Computed values

Calculations on the reaction [C2H5O]* + HfCl4 → Cl* + [C2H5O]HfCl3 at a full inhibitor layer of ethanol (bound by EtOH + OH* → C2H5O* + H2O; 4.1 per nm²) on amorphous TiO2 surface bearing 4.1 OH groups per nm² (1.46 nm² surface unit cell, gas-phase pressure of 10 Pa) with transition-state theory on rev-vdW-DF2//r2SCAN+rVV10 (remark: not checked against measurements; a higher saddle may lie on the way; no saddle was found; one patch of a glass that a learned potential made; the products lie above the transition state; with estimated vibrations) yield a lg of the reactive collision probability at the surface at 250 °C of 0.0.

Calculations on the gas-phase abstraction CuCl + H → Cu + HCl with transition-state theory with Eckart tunneling on ωB97M-V//ωB97X-D3(BJ) (remark: not checked against measurements; in ωB97M-V at 300 °C it's limited by collisions, so only an upper bound; overstated, as the saddle lies below the reactants) yield a log10 P_rxn (per collision, T = 100 °C, high-pressure limit) of 0.0, a log10 P_rxn (per collision, T = 200 °C, high-pressure limit) of 0.0, a log10 P_rxn (per collision, T = 300 °C, high-pressure limit) of -0.1 and a log10 P_rxn (per collision, T = 400 °C, high-pressure limit) of -0.1.